{"compound": "Zr8C7Sb2", "space_group": "No. 164", "method": "GGA-PBEsol", "E_form [eV atom⁻¹]": -0.86}